Calculated properties

When Ta2Ni3Ir2Pt in Pm is calculated with r²SCAN, the ρ is 16.96 g/cm3, the cohesive energy per atom is 6.78 eV per atom and the density of states at the Fermi energy is 0.368 per eV per atom.

When AgLuSe2 in P-42_1m, No. 113 is calculated with HSE, the calculated min. direct gap is 1.88 eV.

When TlKTe2 in I222, No. 23 is calculated with r2SCAN+rVV10, the ΔHf is -0.6 eV per atom.

We ran r²SCAN on CdMgK2Br6 in P2_1/c, No. 14 and found that its average volume per atom is 30 Å³/atom.

We ran r²SCAN on Be2SrP2 in P-3m1, No. 164 and found that its ΔHf is -0.8 eV per atom.

When BiMn2Sb in P-6m2, No. 187 (transition: Curie) is calculated with GGA-PBE, the magnetic energy difference E_disordered − E_ordered is 118 meV per spin, the local magnetic moment size in the magnetically disordered state relative to the ordered state is 98 % and the pressure change on spin disordering is -0.1 GPa.

We ran GGA-PBE on Eu2Pt2In in C2/c and found that its magnetic moment per atom is 2.8 μB/atom.

When BiKClF7 in C2/m, No. 12 (start: HSE06) is calculated with derived from G0W0 from HSE06, the G0W0 correction to the HSE06 band gap is 3.40 eV.